Computed values

With RPBE on rescaled r²SCAN geometries, we obtain for an extra Cl atom in amorphous Al60Ti40 (mean over cells, without zero-point energy) (remark: not checked against measurements; the chain of hops may not join up in DFT; for H in metallic glasses such barriers are mostly above the measured ones; a learned potential made the glass) an Ea,perm (per atom, vs. Cl2 gas) of 1.66 eV.
With DFT-r2SCAN, we obtain for one carbon atom introduced into the amorphous Ir45Ta55 structure (mean over sampled cells, zero-point vibrations neglected) (remark: not checked against measurements; for H in metallic glasses such barriers are mostly above the measured ones; a learned potential made the glass) an activation energy of permeation per atom, from diamond of 1.38 eV and an activation barrier for diffusion of 2.82 eV.
Calculations on one bromine atom introduced into the amorphous WSi2 structure (mean over sampled cells, zero-point vibrations neglected) with DFT-r2SCAN (remark: not checked against measurements; leaves out a cell with no converged saddle; for H in metallic glasses such barriers are mostly above the measured ones; a learned potential made the glass) yield an Ea,perm (per atom, vs. Br2 gas) of 5.03 eV.
With PBEsol on rescaled r²SCAN geometries, we obtain for an extra Cl atom in amorphous Ru80P20 (in one cell, at the highest saddle of the easiest endless path, with nearby atoms Ru 2.18, Ru 2.22, Ru 2.23, Ru 2.28, Ru 2.54, Ru 2.71 Å away, without zero-point energy) (remark: not checked against measurements; for H in metallic glasses such barriers are mostly above the measured ones; a learned potential made the glass) an Ea,perm (per atom, vs. Cl2 gas) of 4.32 eV and an activation barrier for diffusion of 2.59 eV.
Calculations on one sulfur atom introduced into the amorphous Ta36Si14N50 structure (single supercell, highest saddle of the minimax percolating path, d(Si) = 2.03 Å, d(Ta) = 2.34, 2.61, 2.63 Å, ZPE-uncorrected) with RPBE on rescaled r²SCAN geometries (remark: not checked against measurements; a cell of the glass isn't fully settled; the settled glass's own saddles weren't calculated, which makes the barrier unsure; for H in metallic glasses such barriers are mostly above the measured ones; a learned potential made the glass) yield a per-atom permeation barrier with respect to gaseous triplet S2 of 2.65 eV.
Calculations on an extra O atom in amorphous Ta39Al14N47 (in one cell, at the highest saddle of the easiest endless path, with nearby atoms Ta 2.01, Ta 2.03, Ta 2.11, Ta 2.45 Å away, without zero-point energy) with PBEsol on rescaled r²SCAN geometries (remark: not checked against measurements; a lower path may have been missed; for H in metallic glasses such barriers are mostly above the measured ones; a learned potential made the glass) yield a per-atom permeation barrier with respect to gaseous triplet O2 of -1.64 eV.
Calculations on one chlorine atom introduced into the amorphous Ta50Si20N30 structure (in one cell, at the highest saddle of the easiest endless path, with nearby atoms Ta 2.50, Si 2.54, Ta 2.54, N 2.56, Si 2.60, Ta 2.62, N 2.65 Å away, without zero-point energy) with RPBE on rescaled r²SCAN geometries (remark: not checked against measurements; the chain of hops may not join up in DFT; for H in metallic glasses such barriers are mostly above the measured ones; a learned potential made the glass) yield an Ea,perm (per atom, vs. Cl2 gas) of 3.06 eV.
With DFT-r2SCAN, we obtain for an extra F atom in amorphous Ti47N33O20 (mean over cells, without zero-point energy) (remark: not checked against measurements; the glass itself settled at a saddle, which makes this unsure; a cell of the glass isn't fully settled; the settled glass's own saddles weren't calculated, which makes the barrier unsure; for H in metallic glasses such barriers are mostly above the measured ones; a learned potential made the glass) an Ea,perm (per atom, vs. F2 gas) of -2.35 eV.